DFT results

Formula; Space group; Method; Remark; Lowest optical phonon at the zone centre (negative if imaginary) [cm⁻¹]
Li3SbO4 (lithium orthoantimonate); C2/m; optPBE-vdW; -; 198.1
Pd1 Sc2 Ti1; P4/mmm; MACE-MPA-0 (machine-learned potential); -; 110.7
Al3 Fe2 Mn1; P4/mmm; DFT-r2SCAN; doubtful: it relaxed to a cell whose proportions differ from the given one's by over 8%; 130.5
O4 Pb1 Pt1; P2/m; SevenNet-l3i5 (machine-learned potential); -; 92.72